| compound | space group | case | functional | remark | result |
|---|---|---|---|---|---|
| WMo4 | Fmmm | (010) surface, 8.8 Å film | EAM (force field) | - | surface formation energy 2.24 J/m2 |
| MoRe3O12 | P4/mmm, No. 123 | - | r2SCAN | doubtful: it includes the strain energy of another functional's geometry | ΔE_f -1.77 eV/atom |
| Bi3Se4 | - | Cl_Se (3-fold site) in a sheet, substituted fraction x = 1/16 | PBE | - | E_vac − E_F 4.61 eV |
| In5AlP2As3Sb | P1, No. 1 | neutral V_P (next to 1 Al and 3 In), 36-atom cell, chemical potentials of the pure elements | PBE | doubtful | formation enthalpy 2.43 eV |
| SrBa4 | I4/m, No. 87 | - | PBE | - | calculated bandgap energy 0.00 eV |
| (010) disodium selenate surface | Fddd, No. 70 | 5.2 Å thick film | r2SCAN | - | electron affinity χ 2.69 eV |
| Sc2InGaO6 | R3 | - | r2SCAN | - | calculated largest eigenvalue gap in the neighborhood of the Fermi level 4.471 eV; calculated energy gap between occupied and unoccupied states 4.471 eV |
| (100) BiInCuZr surface | P4/nmm, No. 129 | 6.3 Å thick film | PBE | - | density of states within about 0.2 eV of the Fermi energy 0.618 states/eV per atom |